DFT results

fluorinated rutile SnO2(110), with 4.7 terminal F and 4.7 bridging F per nm², etch step *SnF + HF(g) → *SnF-F + H (on 1 O) (HF splitting its H-F bond), 1.29 nm² cell by HSE06-D3(BJ)//r²SCAN+rVV10 (remark: not checked against measurements; sensitive to the slab's thickness) → E(TS) − E(adsorbed reactants) 1.80 eV, ETS (relative to separated reactants) 1.42 eV, Ea,rev 0.13 eV
rhombohedral Sb₂Te₃ (R-3m), Hf(Sb) by r²SCAN+rVV10 → Q_Bader(Hf), q = +1 1.81 e
gas-phase EI fragmentation pathway Sn(O₂CH)₂ + e⁻ → [Sn(O₂CH)]⁺ + O₂CH + 2e⁻ by r²SCAN-D4//ωB97X-D3(BJ) (remark: not checked against measurements) → Eth (thermochemical, 0 K) 11.03 eV
monoclinic ZrO2 (P21/c), C on O's site, charge +3, spin 1/2, on the O site with 3 Zr at a mean 2.09 Å, about C1 symmetry, nucleus: Zr with 7 O at 2.09 to 2.23 Å, 2.92 Å from the atom with the most spin by r²SCAN on HSE06 geometries → CQ(⁹¹Zr) 26.5 MHz, integrated spin magnetization in the atom's Voronoi volume 0.010 electrons
the gas-phase reaction LaCp3 + HF → LaCp2F + CpH by ωB97M-V//PBE0-D3(BJ) (remark: not checked against measurements) → reaction enthalpy at 298 K -7.7 kJ/mol, reaction free energy at 298 K and 1 bar -29 kJ/mol, reaction free energy at 500 K and 1 bar -43 kJ/mol, reaction free energy at 700 K and 1 bar -56 kJ/mol
amorphous Ta₂O₅ surface with an OH density of 4.7 nm⁻², reaction O-H* + HfCl4 → O-HfCl3* + HCl at a full inhibitor layer of trimethoxy(propyl)silane (bound by Si(nPr)(OMe)3 + H* → SiC5H13O2* + CH4O; 1.6 per nm²), 1.27 nm² cell, gas at 10 Pa by transition-state theory on rev-vdW-DF2//r²SCAN+rVV10 (remark: not checked against measurements; one patch of a glass that a learned potential made; the slab has a lower form; with estimated vibrations) → log10 of the net rate per site in s⁻¹ at 150 °C, for this reaction in the absence of competing ones 4.1, log10 of the net rate per site in s⁻¹ at 250 °C, for this reaction in the absence of competing ones 4.1, log10 of the net rate per site in s⁻¹ at 350 °C, for this reaction in the absence of competing ones 4.0
MeOH adsorbed on amorphous SiO2 with 4.1 OH per nm², coverage 0.69 per nm², intact by CCSD(T)-corrected RPA+rSE//r²SCAN+rVV10 (remark: this method missed its lab check; one small patch, and a learned potential made the glass; the surface is metastable, as it has a lower form) → adsorption energy E_ads (negative = exothermic) -0.82 eV
the reaction HI* → H* + I* on Al/Ir-terminated IrAl(110) by RPBE//rev-vdW-DF2 (remark: the saddle is mainly another motion than the bond's breaking) → ETS − EIS, with the adsorbed reactant as initial state 0.03 eV, apparent activation energy relative to the gas-phase reactant -0.07 eV